DFT results

crystal & case & theory & nearest-neighbour Br–B distance, charge state +2 [angstrom] & off-centre displacement of the Br atom at charge +2 [angstrom] & nearest-neighbour Br–B distance, charge state +1 [angstrom] & off-centre displacement of the Br atom at charge +1 [angstrom] & nearest-neighbour Br–B distance, charge state 0 [angstrom] & off-centre displacement of the Br atom at charge 0 [angstrom] \\
\hline
h-boron nitride & point defect Br_N & HSE & 1.99 & 0.99 & 1.99 & 1.14 & 2.04 & 1.38 \\